DFT results

Within r2SCAN meta-GGA, La3Cu2S6 (I4/mmm) is found to have a nearest neighbours (Cu–S) of 2.31 Å and a nearest neighbours (La–S) of 2.82 Å. Within r2SCAN meta-GGA, Sr2MgAg4Al3 (P-4m2) is found to have a nearest neighbours (Ag–Al) of 2.62 Å, a nearest neighbours (Mg–Ag) of 2.74 Å and a nearest neighbours (Sr–Ag) of 3.48 Å. Within r2SCAN meta-GGA, SrNiRhSb2 (P4/nmm) is found to have a nearest neighbours (Ni–Sb) of 2.59 Å, a nearest neighbours (Rh–Sb) of 2.62 Å and a nearest neighbours (Sr–Ni) of 3.38 Å. Sc4SnGeC (Cmcm) was studied in r2SCAN meta-GGA, where its nearest neighbours (Sc–C) equals 2.20 Å, its nearest neighbours (Sc–Ge) equals 2.91 Å and its nearest neighbours (Sc–Sn) equals 2.92 Å. Within r2SCAN meta-GGA, Pd4Cu5 (I4/mmm) is found to have a nearest neighbours (Cu–Cu) of 2.57 Å and a nearest neighbours (Pd–Cu) of 2.62 Å. LiGaPaCl6 (P-31c) was studied in r²SCAN+rVV10, where its nearest neighbours (Li–Cl) equals 2.58 Å, its nearest neighbours (Pa–Cl) equals 2.65 Å and its nearest neighbours (Ga–Cl) equals 2.96 Å. Bi2FeO6 (P321) was studied in r²SCAN+U, where its nearest neighbours (Fe–O) equals 1.99 Å and its nearest neighbours (Bi–O) equals 2.10 Å. Within r2SCAN meta-GGA, AgZnF4 (P21/c) is found to have a nearest neighbours (Zn–F) of 1.97 Å and a nearest neighbours (Ag–F) of 2.05 Å. Ba2Sr5Ca3 (C2/m) was studied in r2SCAN meta-GGA, where its nearest neighbours (Sr–Ca) equals 4.05 Å, its nearest neighbours (Sr–Sr) equals 4.05 Å, its nearest neighbours (Ba–Ba) equals 4.13 Å and its nearest neighbours (Ca–Ca) equals 4.13 Å. Within r2SCAN meta-GGA, double perovskite Eu2MgIrO6 is found to have a nearest neighbours (Ir–O) of 1.97 Å, a nearest neighbours (Mg–O) of 2.03 Å and a nearest neighbours (Eu–O) of 2.35 Å. Within r2SCAN meta-GGA, YSc2InC (P4/mmm) is found to have a nearest neighbours (Sc–C) of 2.29 Å, a nearest neighbours (Y–C) of 2.43 Å and a nearest neighbours (Y–In) of 3.24 Å. Within r2SCAN meta-GGA, La8PtIn2 (C2/m) is found to have a nearest neighbours (La–Pt) of 2.88 Å, a nearest neighbours (La–La) of 3.15 Å and a nearest neighbours (La–In) of 3.39 Å. TiNbGeC (P-6m2) was studied in r2SCAN meta-GGA, where its nearest neighbours (Ti–C) equals 2.12 Å, its nearest neighbours (Nb–C) equals 2.20 Å, its nearest neighbours (Ti–Ge) equals 2.73 Å and its nearest neighbours (Nb–Ge) equals 2.76 Å. Within r2SCAN meta-GGA, Mg2Cu3Ga2 (C2/m) is found to have a nearest neighbours (Cu–Cu) of 2.48 Å, a nearest neighbours (Cu–Ga) of 2.48 Å and a nearest neighbours (Mg–Ga) of 2.72 Å. CuAu5Ge (C2/c) was studied in r2SCAN meta-GGA, where its nearest neighbours (Cu–Ge) equals 2.47 Å and its nearest neighbours (Au–Ge) equals 2.59 Å. Within r2SCAN meta-GGA, Sc2CoNiAl4 (Amm2) is found to have a nearest neighbours (Co–Al) of 2.42 Å, a nearest neighbours (Ni–Al) of 2.42 Å, a nearest neighbours (Sc–Co) of 2.59 Å and a nearest neighbours (Sc–Ni) of 2.61 Å.